{"compound": "RuCoPdSi6", "space_group": "Imm2, No. 44", "method": "SevenNet-l3i5 (machine-learned potential)", "remark": "doubtful: it relaxed to a cell whose proportions differ from the given one's by over 8%", "formation energy [eV/atom]": -0.41}